With HSE06, we obtain for Mn$_2$Mg$_{25}$Se$_{27}$ [Imm2, orthorhombic] (closely spaced impurity pair) a theoretical maximum gap around the Fermi energy of 3.133 eV, a theoretical energy gap between occupied and unoccupied states of 3.133 eV, a total spin moment per cell of 10 μB, a largest local spin magnetic moment μ$_{spin}$ of 4.568 μB and a pair association energy (negative favors association) of 0.010 eV.